Calculated properties

B2 W0.5Mo0.5 in Pm-3m, cubic by optB88-vdW (remark: doubtful: it includes the strain energy of another functional's geometry) => energy relative to the Cmm2 structure -8 meV/atom